Computed values

Q: What does HSE06 hybrid DFT give for Hg replacing In (site 1 of 2) in indium gallium aluminum antimonide (In<sub>3</sub>GaAl<sub>2</sub>Sb<sub>6</sub>) [P2, no. 3] (substituted fraction x = 1/6) (remark: doubtful: it includes the strain energy of another functional's geometry)?
A: The ΔE<sub>sub</sub> is 1.07 eV.